Task: estimate the GGA-PBE result for monoclinic Al<sub>5</sub>Zn<sub>2</sub> (space group C2/m).
Answer: cell volume per atom 16.2 Å^3/atom

Q: What does vdW-DF-cx give for V<sub>Ti</sub><sup>0</sup> in orthorhombic NbTiSi<sub>4</sub> (space group Amm2) (30 atoms per supercell)?
A: The density of states within about 0.4 eV of the Fermi energy is 0.331 states/eV per atom.

Task: estimate the r²SCAN result for Ru<sub>Mo</sub> in a sheet of MoWO<sub>4</sub> (site fraction 1/6).
Answer: ionization energy 6.47 eV

Task: estimate the MACE-MPA-0 (machine-learned potential) result for V<sub>Al</sub><sup>0</sup> (3-fold site) in monoclinic Al<sub>3</sub>La<sub>3</sub>N<sub>2</sub>O<sub>6</sub> (space group Cm) (supercell size: 28 atoms, reference: pure elements).
Answer: E<sub>form</sub> 6.71 eV